Computed values

Zr4Zn2O (C2/m, #12); r²SCAN; lattice vibrational free energy at 50 K 34 meV atom⁻¹; lattice vibrational free energy at 100 K 31 meV atom⁻¹; lattice vibrational free energy at 200 K 14 meV atom⁻¹; lattice vibrational free energy at 298 K -14 meV atom⁻¹; lattice vibrational free energy at 600 K -142 meV atom⁻¹; lattice vibrational free energy at 1000 K -371 meV atom⁻¹